First-principles data

Within PBEsol, MgB2H8 (P42nm) (+1% biaxial strain parallel to (100), zero out-of-plane strain) is found to have an electron effective mass of 0.62 m₀. Within PBEsol, Hf2ZrMoN4 (P4mm) (at p = 2 GPa) is found to have a density of states N(E) averaged over approximately E_F ± 0.2 eV of 0.450 states/eV per atom. Within PBE, Sn2CTe6 (C222) is found to have a lattice parameter a of 7.181 angstrom, a unit-cell parameter b of 14.40 angstrom, a unit-cell edge length c of 7.808 angstrom, a density of 4.174 g/cm^3, an average nearest-neighbor distance of 2.495 angstrom and a d_min(Te–first shell) of 2.224 angstrom. Within PBE, Au3In4Sn2 (P-3m1) (+2.25% uniaxial strain along [0001]) is found to have a calculated band gap E_g of 0.0 eV. KYHg2Cl8 (Cm) (on the lattice of KYCd2Cl8) was studied in PBEsol, where its average nearest-neighbor distance equals 2.597 angstrom and its mean first-shell distance at the Hg site equals 2.652 angstrom. Au4NBr (P-43m) was studied in revPBE, where its electron effective mass equals 0.37 m₀. Within PBE, MnFeCo3Ni3 (Pmmm) is found to have a density of states N(E) averaged over approximately E_F ± 0.2 eV of 1.128 states/eV per atom, a spin polarization near the Fermi level of 9.85 % and a maximum spin magnetic moment on a single atom of 2.661 μB. Within PBEsol, ordered Hf0.5Ti0.5O2 (Pc) (-1.5% biaxial strain parallel to (010), zero out-of-plane strain) is found to have a strain-induced change in total energy of 9.256 meV atom⁻¹ and a ⟨σ_∥⟩ (tension positive) of -9.119 GPa. FePt3Co2 (Pmmm) was studied in WC, where its net spin moment equals 1.3 μB/atom. RhAl3 (P-6m2) was studied in PBEsol, where its volume equals 15 Å³ per atom. CsPtFeF5 (Imma) was studied in PBE+U, where its enthalpy of formation equals -2.3 eV per atom. Within PBEsol, HfTiGe2Si2 (C2) (under biaxial strain of -1.2% in the (001) plane) is found to have a volume of 15 Å³ per atom.